compound; system; functional; remark; result
macedonite (lead titanium oxide); tantalum interstitial defect; DFT-r2SCAN; "the spin is unsure; a lower state may be missing; the guest may have taken a host atom's site; this charge state isn't settled"; "local moment on the Ta atom (charge +4, in its PAW sphere) 0.02 μB; local moment on the Ta atom (charge +2, in its PAW sphere) 0.00 μB"
wurtzite gallium(III) nitride; nitrogen-site vacancy complexed with arsenic replacing nitrogen, ground-state configuration in each charge state; DD-r²SCAN; not checked against measurements; "lowest principal value of the elastic dipole (positive if it expands the crystal) (charge 0) 13.3 eV; middle principal value of the elastic dipole (positive if it expands the crystal) (charge 0) 15.1 eV; highest principal value of the elastic dipole (positive if it expands the crystal) (charge 0) 27.9 eV"